intermetallic Lu₅TiZn₆ [Immm] (on the lattice of Y5TiZn6) was studied in HSE06 hybrid DFT, where its DOS within ~0.4 eV of E_F equals 0.480 states/eV per atom, its spin polarization near E_F equals -3.47 % and its largest on-site spin moment equals 1.625 Bohr magnetons.
MnS₂ (manganese disulfide) [P4₂/mnm] was studied in DFT (PBEsol), where its magnetic moment equals 0.0 μB per atom.
LaNi4Si [Cmmm] was studied in DFT-LDA, where its DOS within ~0.2 eV of E_F equals 0.616 states/eV per atom.
RbHgBr3 [Pm-3m] was studied in r2SCAN meta-GGA, where its formation energy per atom equals -1.2 eV/atom.
MgNi5 [Cmmm] was studied in r2SCAN meta-GGA, where its DOS within ~0.2 eV of E_F equals 0.912 states/eV per atom, its spin polarization near E_F equals -63.00 % and its largest on-site spin moment equals 0.655 Bohr magnetons.
Within mBEEF, intermetallic TaRhCo₄ [F4̄3m] is found to have a DOS within ~0.2 eV of E_F of 0.968 states/eV per atom, a spin polarization near E_F of -53.19 % and a largest on-site spin moment of 1.727 Bohr magnetons.
Within r2SCAN meta-GGA, MnGa₂SbO₈ [Cmmm] (at 15 GPa) is found to have a cell parameter a of 6.192 Å, a unit-cell parameter b of 6.290 Å, a c-axis lattice parameter of 5.906 Å, a mass per unit volume of 6.412 g/cm3, a nearest-neighbor distance averaged over all atoms of 1.868 Å and a minimum first-shell distance around O of 1.808 Å.
Within DFT (PBEsol), VTe (vanadium monotelluride) [Cmcm] (+1.2% uniaxial strain along [100]) is found to have a cell parameter a of 4.257 Å, a unit-cell parameter b of 7.219 Å, a c-axis lattice parameter of 5.406 Å, a mass per unit volume of 7.138 g/cm3, a nearest-neighbor distance averaged over all atoms of 2.738 Å and a minimum first-shell distance around V of 2.703 Å.